{"compound": "tetragonal Cd4 Cu1 Pt1", "space_group": "No. 123", "method": "HISS", "remark": "doubtful", "mixing enthalpy with respect to Fm-3m PtCd2 and Fm-3m CuCd2 [meV/atom]": 2.333}